Computed values

With r2SCAN ΔSCF on r2SCAN+rVV10 geometries, we obtain for a surface W atom (bonded to 10 W, and to 2 C and Ru of the adsorbate; level with the adsorbate-free surface's top heavy atom; one of 2 alike) beside intact adsorbed (benzene)(1,3-cyclohexadiene)ruthenium on clean W(110) (at a coverage of 0.88/nm²) (remark: its lab check passed, but had no case like this; partly dissociated, with a bond stretched by over 18%) a W 4f7/2 core-level binding energy relative to EF (calibrated against one experimental peak) of 31.17 eV, an EB(W 4f7/2) − EB(substrate W 4f7/2) of -0.22 eV, a W 4f7/2 core-level shift excluding final-state screening, relative to the same line of the substrate of -0.11 eV and a ΔBE_final(W 4f7/2) vs. substrate peak of -0.11 eV.